Computed values

gaseous GeFI3, name: fluorotriiodogermane by binary-encounter-Bethe (BEB) theory on G0W0 levels//ωB97X-D3(BJ) (remark: not checked against measurements) => Maxwellian electron-impact ionization rate coefficient at Te = 2 eV 8.2e-16 m³/s, Maxwellian electron-impact ionization rate coefficient at Te = 3 eV 6.3e-15 m³/s, Maxwellian electron-impact ionization rate coefficient at Te = 5 eV 3.7e-14 m³/s, Maxwellian electron-impact ionization rate coefficient at Te = 10 eV 1.7e-13 m³/s
yttrium-substituted HfO2 in the polar oIII phase (Pca2_1, 12.5 cat.% dopant aggregated on neighboring cation sites, compensated by V_O on 3.12% of the O sublattice), stress-free conditions, Hf28Y4O62 computational cell, concerted polarization reversal of the whole cell via the tetragonal state by DFT (r2SCAN) => Ps = ΔP/2 along the c axis 39.9 μC/cm2
zinc-blende gallium phosphide, point defect Ti(Ga), charge 0, spin 1/2, about D2 symmetry, nucleus: Ga with 4 P at 2.36 Å, 3.87 Å from the atom with the most spin, mean of 4 alike by hybrid DFT (HSE06) (remark: the isotropic part lacks core polarization) => smallest-magnitude principal value of the ⁶⁹Ga hyperfine tensor 47.9 MHz, middle principal value of A(⁶⁹Ga) by magnitude 48.1 MHz, principal value of A(⁶⁹Ga) with the greatest magnitude 53.5 MHz
gas-phase proton-transfer ligand exchange between WO2Cl2 and HN(CH3)2 forming WO2(N(CH3)2)Cl + HCl by PBE0-D3(BJ)//ωB97X-D3(BJ) (remark: the same calculation in ωB97M-V missed its lab check on activation energies) => ΔH‡(298 K) relative to separated reactants on the singlet surface 27.5 kJ mol⁻¹
amorphous In-Ga-Zn oxide (In:Ga:Zn = 3:2:1), Ga atom (bonded to 4 O; 3.88 Å from the defect) at interstitial H (charge -1; as H on metal; nearest metals In at 1.8 Å, In at 2.2 Å, Zn at 2.8 Å, In at 3.2 Å and Ga at 3.4 Å) by DFT (r2SCAN) (remark: such values missed their lab check; a learned potential made the glass; usually not the lowest form at this charge) => ⁷¹Ga quadrupole coupling C_Q (eQV_zz/h) -15.8 MHz, electric field gradient asymmetry parameter 0.65
surface-hydroxylated anatase TiO2(001) (4.7 OH_t/nm²), surface Ti atom (bonded to 6 O; 1.5 Å below the adsorbate-free surface's top heavy atom) beside the adsorbed product of the step O-H* + MoO2Cl2 → O-MoO2Cl* + HCl, adsorbed at an areal density of 0.78/nm² by r2SCAN ΔSCF on r2SCAN+rVV10 geometries (remark: its lab check passed, but had no case like this; the real surface's full reconstruction is left out; the product may have lower forms; less sure for a transition metal in a compound) => Ti 2p3/2 CLS relative to the substrate component -0.01 eV, Ti 2p3/2 initial-state shift vs. the substrate line -0.12 eV
thermal ALD of RuAl on Al-terminated RuAl(100) from RuCp2, then Al(CH3)3, then H2, doses: 10 Pa for 2 s then 100 Pa for 10 s then 100 Pa for 10 s, with 5 s purges by a mean-field microkinetic model on rev-vdW-DF2 (worse than guessing on published processes) (remark: this model missed its lab check; the model has no sink for the precursor's carbon, so any that stays limits growth; the cycles deposit an excess of the co-reactant's metal, with solid C favoured; the co-reactant alone keeps depositing its own metal) => net areal density of Ru atoms added per cycle at 400 °C 0.017 atoms/nm²
near-interface Ge dangling bond (Ge_3 back-bonds) with added F, nitrided GeO2 on Ge(001), 0.9 Å deep in Ge, measured from interface 2 by DFT (r2SCAN) (remark: one site in one model; the site was built around H, so may be tight; a lower structure may be missing; not checked against measurements) => fluorine binding energy (positive when bound, relative to the free atom) for a charge-conserving reaction at q = 0 4.51 eV, dissociation energy to release a free F atom with the Fermi level at the VBM of Ge (positive if bound) 4.37 eV, Eb vs. free F atom (EF at Ge midgap, positive if bound) 4.24 eV, energy gained on binding a free fluorine atom when the Fermi level lies at the conduction band minimum of germanium 4.10 eV
(2×1)-reconstructed Si(100) carrying one Cl on every dimer atom, etch step (*Si)2(*SiCl)SiCl + Cl(g) → (*Si)2SiCl2 + *SiCl• (Cl• breaking the Si-Si dimer bond; biaxially strained by +2%), simulation cell with a 1.23 nm² cross-section parallel to the surface by HSE06-D3(BJ)//r2SCAN+rVV10 with a ωB97M-V cluster correction (remark: not checked against measurements; without the halogen atom's spin-orbit coupling) => adsorption energy of the reactant in the initial state, negative when bound -0.13 eV, reaction energy from the separated reactants to the product -1.77 eV
bare Cu(111) surface, C atom (bonded to 2 H and 2 C; one of 2 alike) of intact adsorbed BuPO3H2, adsorbed at an areal density of 0.67/nm² by RPBE ΔSCF on r2SCAN+rVV10 geometries (remark: not checked against measurements) => core-level C 1s binding-energy shift (relative to C bonded to 2 H and 2 C in gaseous BuPO3H2, a mean over 2 such atoms, after adding the adsorbate-free surface's work function) -1.33 eV
V_O + S near the interface of a-SiO2 on a-InGaZnO4, 0.3 Å into the a-SiO2 from interface 1 by hybrid DFT (HSE06) (remark: one site in one model; the passivant doesn't stay bonded at the defect; its depth differs with its charge; this method missed its lab check) => 33S isotropic hyperfine interaction at the main spin-bearing atom, charge state +5 41.0 MHz
ordered Hf0.5Zr0.5O2 [Pc], nearest-neighbor C(O)–La(Zr) pair, polar orthorhombic, layer-by-layer Hf/Zr ordering on (001), defect charge 0, total spin 1/2, O site (nearest neighbors: 1 Hf + 2 Zr, avg. 2.11 Å), defect point group ≈ C1 by PBEsol on HSE06 geometries => net unpaired spin on all carbon atoms combined 0.62 electrons, net unpaired spin on all hafnium atoms combined 0.02 electrons, net unpaired spin on all lanthanum atoms combined 0.03 electrons, net unpaired spin on all oxygen atoms combined 0.28 electrons, net unpaired spin on all zirconium atoms combined 0.05 electrons